Calculated properties

formula & space group & theory & remark & result \\
\hline
YTaN2O & Pmc21 & DFT (PBEsol) & - & hole eff. mass (directional harmonic avg.) 0.663 m0; polycrystalline shear modulus in the Voigt-Reuss-Hill approximation 97.51 GPa; Young's modulus E in the Hill approximation 246.2 GPa; ν_H 0.262; v_L (polycrystal) 6.004 km s⁻¹ \\
MgSiPAs & I212121 & BEEF-vdW & - & hole eff. mass (directional harmonic avg.) 0.305 m0; polycrystalline shear modulus in the Voigt-Reuss-Hill approximation 32.73 GPa; Young's modulus E in the Hill approximation 84.08 GPa; ν_H 0.285; v_L (polycrystal) 6.115 km s⁻¹ \\
CsKTa2O6 & #225 & revTPSS & doubtful & hole eff. mass (directional harmonic avg.) 1.398 m0 \\
lanthanum scandium oxide & #11 & DFT (LDA) & doubtful & hole eff. mass (directional harmonic avg.) 2.240 m0 \\
Cs2Li2MgZnS4 & #21 & DFT (PBEsol) & doubtful & hole eff. mass (directional harmonic avg.) 0.842 m0 \\
MgPbC4N4S4 & I-4 & TM & - & hole eff. mass (directional harmonic avg.) 1.454 m0 \\
AcZn2PAs3N & Cm & DFT (r2SCAN) & - & hole eff. mass (directional harmonic avg.) 0.470 m0 \\
RbNaZn2Sb2 & #164 & DFT (r2SCAN) & - & hole eff. mass (directional harmonic avg.) 0.137 m0 \\